## low-cristobalite AlPO4 (C2221)
LDA results
orientationally averaged effective hole mass (harmonic average): 2.323 m_e

## GeC (#187)
LAK results
remark: doubtful
orientationally averaged effective hole mass (harmonic average): 0.579 m_e